{"formula": "orthorhombic W2MoSi6", "sg": "C222", "case": "+1% (010) biaxial strain", "xc": "GGA-PBEsol", "maximum first-shell bond length around molybdenum [angstrom]": 2.656, "perpendicular strain ε_⊥ along the (010) normal [%]": -0.485}